Calculated properties

Within r2SCAN+rVV10, orthorhombic Br4Ce3O4Sc (space group Amm2) is found to have a cerium 5d occupation number per atom of 1.2, a Ce 5d-band center vs. VBM (occupied states) of -5.31 eV, a cerium 4f occupation number per atom of 1.2, a Ce 4f-band center vs. VBM (occupied states) of -0.58 eV, a scandium 3d occupation number per atom of 1.2 and a Sc 3d-band center vs. VBM (occupied states) of -5.25 eV.
Within r²SCAN, rhombohedral Cu12Dy2Ga5 (space group R-3m) is found to have a gallium 4p occupation number per atom of 2.7 and a normalized first moment of the occupied Ga 4p projected density of states about EF of -4.04 eV.
Within r²SCAN, trigonal As2CuGdMg (space group P3m1) is found to have a gadolinium 5d occupation number per atom of 2.1, a gadolinium 4f occupation number per atom of 7.1, a Gd 4f-band center vs. VBM (occupied states) of -5.63 eV, a copper 3d occupation number per atom of 9.8, a Cu 3d-band center vs. VBM (occupied states) of -2.74 eV and an arsenic 4s occupation number per atom of 1.6.
triclinic C18H32CdN6O6S2 (space group P-1) was studied in r2SCAN+rVV10, where its nitrogen 2p occupation number per atom equals 4.0, its N 2p-band center vs. VBM (occupied states) equals -4.58 eV, its hydrogen 1s occupation number per atom equals 0.6, its H 1s-band center vs. VBM (occupied states) equals -5.61 eV, its cadmium 4d occupation number per atom equals 10 and its Cd 4d-band center vs. VBM (occupied states) equals -6.10 eV.
Within r²SCAN, cubic FeNi3Se4 (space group P-43m) is found to have a nickel 3d occupation number per atom of 8.7, a normalized first moment of the occupied Ni 3d projected density of states about EF of -2.01 eV, an iron 3d occupation number per atom of 6.6, a normalized first moment of the occupied Fe 3d projected density of states about EF of -3.17 eV, a selenium 4p occupation number per atom of 4.5 and a normalized first moment of the occupied Se 4p projected density of states about EF of -4.03 eV.
Within r2SCAN+rVV10, triclinic C8H5F3N2O (space group P-1) is found to have a carbon 2p occupation number per atom of 2.4, a C 2p-band center vs. VBM (occupied states) of -5.56 eV, a hydrogen 1s occupation number per atom of 0.6, a H 1s-band center vs. VBM (occupied states) of -5.76 eV, an oxygen 2p occupation number per atom of 4.7 and an O 2p-band center vs. VBM (occupied states) of -3.20 eV.
Within r2SCAN+rVV10, triclinic C14H17NO3 (space group P-1) is found to have a carbon 2p occupation number per atom of 2.8, a C 2p-band center vs. VBM (occupied states) of -4.81 eV, a hydrogen 1s occupation number per atom of 0.6, a H 1s-band center vs. VBM (occupied states) of -5.25 eV, an oxygen 2p occupation number per atom of 4.6 and an O 2p-band center vs. VBM (occupied states) of -3.92 eV.
Within r2SCAN+rVV10, tetragonal Bi2GaMg (space group P4/mmm) is found to have a gallium 4s occupation number per atom of 1.7, a normalized first moment of the occupied Ga 4s projected density of states about EF of -4.96 eV, a gallium 4p occupation number per atom of 1.7, a bismuth 6s occupation number per atom of 1.9, a normalized first moment of the occupied Bi 6s projected density of states about EF of -10.86 eV and a bismuth 6p occupation number per atom of 3.4.
Within r2SCAN+rVV10, monoclinic BaCs2I6Li2 (space group C2/m) is found to have a cesium 5p occupation number per atom of 6.0, a Cs 5p-band center vs. VBM (occupied states) of -7.17 eV, a barium 5p occupation number per atom of 6.0, a Ba 5p-band center vs. VBM (occupied states) of -11.98 eV, an iodine 5p occupation number per atom of 5.7 and an I 5p-band center vs. VBM (occupied states) of -0.84 eV.
monoclinic Ag8Au2Mg (space group C2/m) was studied in r²SCAN, where its silver 4d occupation number per atom equals 9.9, its normalized first moment of the occupied Ag 4d projected density of states about EF equals -4.85 eV, its gold 5d occupation number per atom equals 9.8 and its normalized first moment of the occupied Au 5d projected density of states about EF equals -4.30 eV.
Within r²SCAN, orthorhombic PRuTa (space group Pnma) is found to have a tantalum 5d occupation number per atom of 4.1, a normalized first moment of the occupied Ta 5d projected density of states about EF of -3.37 eV, a ruthenium 4d occupation number per atom of 7.3, a normalized first moment of the occupied Ru 4d projected density of states about EF of -3.33 eV, a phosphorus 3p occupation number per atom of 3.5 and a normalized first moment of the occupied P 3p projected density of states about EF of -5.93 eV.
Within r²SCAN, cubic GaNi4Sc (space group F-43m) is found to have a gallium 4p occupation number per atom of 2.5 and a normalized first moment of the occupied Ga 4p projected density of states about EF of -3.95 eV.
monoclinic InSe (space group C2/m) was studied in r2SCAN+rVV10, where its indium 5s occupation number per atom equals 1.1, its In 5s-band center vs. VBM (occupied states) equals -5.05 eV, its indium 5p occupation number per atom equals 1.6, its selenium 4p occupation number per atom equals 4.5 and its Se 4p-band center vs. VBM (occupied states) equals -2.24 eV.
Within r2SCAN+rVV10, rhombohedral K3S8Sc3U (space group R-3m) is found to have a potassium 3p occupation number per atom of 6.0, a K 3p-band center vs. VBM (occupied states) of -14.21 eV, a scandium 3d occupation number per atom of 1.6, a uranium 6d occupation number per atom of 2.4, a uranium 5f occupation number per atom of 2.9 and a U 5f-band center vs. VBM (occupied states) of -0.75 eV.
cubic La4PS3 (space group Pm-3m) was studied in r2SCAN+rVV10, where its lanthanum 5d occupation number per atom equals 2.0, its lanthanum 4f occupation number per atom equals 0.2, its normalized first moment of the occupied La 4f projected density of states about EF equals -2.46 eV, its phosphorus 3p occupation number per atom equals 3.7, its normalized first moment of the occupied P 3p projected density of states about EF equals -2.78 eV and its sulfur 3p occupation number per atom equals 4.5.
CsNa2AuO2 (space group Pnnm) was studied in r²SCAN, where its cesium 5p occupation number per atom equals 5.9, its Cs 5p-band center vs. VBM (occupied states) equals -8.45 eV, its gold 5d occupation number per atom equals 9.4, its Au 5d-band center vs. VBM (occupied states) equals -3.31 eV, its oxygen 2p occupation number per atom equals 5.2 and its O 2p-band center vs. VBM (occupied states) equals -1.72 eV.
Within r²SCAN, Ni6SnSb (space group P4/mmm) is found to have an antimony 5s occupation number per atom of 1.6, a normalized first moment of the occupied Sb 5s projected density of states about EF of -11.10 eV, an antimony 5p occupation number per atom of 3.5 and a normalized first moment of the occupied Sb 5p projected density of states about EF of -5.55 eV.
Within r2SCAN+rVV10, C17H14CoN2O4 (space group P-1) is found to have a carbon 2p occupation number per atom of 2.6, a C 2p-band center vs. VBM (occupied states) of -5.84 eV, an oxygen 2p occupation number per atom of 4.7 and an O 2p-band center vs. VBM (occupied states) of -4.23 eV.
Fe6IrGe (space group R-3m) was studied in r²SCAN, where its iron 3d occupation number per atom equals 6.7, its normalized first moment of the occupied Fe 3d projected density of states about EF equals -2.85 eV, its iridium 5d occupation number per atom equals 8.1, its normalized first moment of the occupied Ir 5d projected density of states about EF equals -3.52 eV, its germanium 4s occupation number per atom equals 1.5 and its normalized first moment of the occupied Ge 4s projected density of states about EF equals -9.98 eV.
monoclinic Se5SiY5 (space group C2/m) was studied in r2SCAN+rVV10, where its yttrium 4d occupation number per atom equals 1.9, its silicon 3p occupation number per atom equals 3.3, its normalized first moment of the occupied Si 3p projected density of states about EF equals -1.94 eV, its selenium 4p occupation number per atom equals 4.7 and its normalized first moment of the occupied Se 4p projected density of states about EF equals -4.02 eV.
Within r²SCAN, orthorhombic Au6MgPd (space group Fmmm) is found to have a palladium 4d occupation number per atom of 9.5, a normalized first moment of the occupied Pd 4d projected density of states about EF of -2.41 eV, a gold 5d occupation number per atom of 9.8 and a normalized first moment of the occupied Au 5d projected density of states about EF of -4.47 eV.
trigonal Cl6HfKTl (space group P-31c) was studied in r2SCAN+rVV10, where its chlorine 3p occupation number per atom equals 5.5 and its Cl 3p-band center vs. VBM (occupied states) equals -1.93 eV.
Y8CuAl3 (space group P63mc) was studied in r²SCAN, where its yttrium 4d occupation number per atom equals 2.1, its normalized first moment of the occupied Y 4d projected density of states about EF equals -1.57 eV, its copper 3d occupation number per atom equals 9.6, its normalized first moment of the occupied Cu 3d projected density of states about EF equals -3.41 eV, its aluminum 3p occupation number per atom equals 2.5 and its normalized first moment of the occupied Al 3p projected density of states about EF equals -1.76 eV.
rhombohedral C2GdTa (space group R-3m) was studied in r²SCAN, where its gadolinium 5d occupation number per atom equals 2.1, its gadolinium 4f occupation number per atom equals 7.0, its normalized first moment of the occupied Gd 4f projected density of states about EF equals -3.82 eV, its tantalum 5d occupation number per atom equals 3.5, its carbon 2p occupation number per atom equals 3.2 and its normalized first moment of the occupied C 2p projected density of states about EF equals -2.68 eV.
tetragonal O6SbSnV (space group P4_2nm) was studied in r2SCAN+U, where its antimony 5s occupation number per atom equals 0.7, its Sb 5s-band center vs. VBM (occupied states) equals -9.72 eV, its antimony 5p occupation number per atom equals 1.1, its Sb 5p-band center vs. VBM (occupied states) equals -6.32 eV, its oxygen 2p occupation number per atom equals 5.0 and its O 2p-band center vs. VBM (occupied states) equals -4.19 eV.
Within r²SCAN, LaY5Rh6 (space group Immm) is found to have a rhodium 4d occupation number per atom of 8.4 and a normalized first moment of the occupied Rh 4d projected density of states about EF of -2.40 eV.
monoclinic IrSr2 (space group C2/m) was studied in r²SCAN, where its iridium 5d occupation number per atom equals 8.7 and its normalized first moment of the occupied Ir 5d projected density of states about EF equals -1.71 eV.
Within r2SCAN+rVV10, trigonal Cs2O3Po (space group P321) is found to have a cesium 5p occupation number per atom of 5.9, a Cs 5p-band center vs. VBM (occupied states) of -6.66 eV, a polonium 6p occupation number per atom of 2.1, a Po 6p-band center vs. VBM (occupied states) of -2.99 eV, an oxygen 2p occupation number per atom of 5.1 and an O 2p-band center vs. VBM (occupied states) of -1.14 eV.
Within r²SCAN, monoclinic Ga3IrLa3 (space group C2/m) is found to have a lanthanum 5d occupation number per atom of 2.1, a normalized first moment of the occupied La 5d projected density of states about EF of -1.85 eV, a lanthanum 4f occupation number per atom of 0.2, a normalized first moment of the occupied La 4f projected density of states about EF of -1.32 eV, an iridium 5d occupation number per atom of 8.0 and a normalized first moment of the occupied Ir 5d projected density of states about EF of -2.56 eV.
Within r2SCAN+rVV10, C13H15N2O5PS (space group P-1) is found to have a carbon 2p occupation number per atom of 2.7, a C 2p-band center vs. VBM (occupied states) of -5.02 eV, a hydrogen 1s occupation number per atom of 0.6, a H 1s-band center vs. VBM (occupied states) of -5.29 eV, a phosphorus 3p occupation number per atom of 1.4 and a P 3p-band center vs. VBM (occupied states) of -5.54 eV.
Within r2SCAN+rVV10, orthorhombic NbS8W3 (space group Pmm2) is found to have a niobium 4d occupation number per atom of 4.1, a tungsten 5d occupation number per atom of 4.9, a sulfur 3p occupation number per atom of 4.3 and a normalized first moment of the occupied S 3p projected density of states about EF of -3.57 eV.
Within r²SCAN, cubic Ce2HRh6 (space group Fm-3m) is found to have a hydrogen 1s occupation number per atom of 1.0 and a normalized first moment of the occupied H 1s projected density of states about EF of -7.61 eV.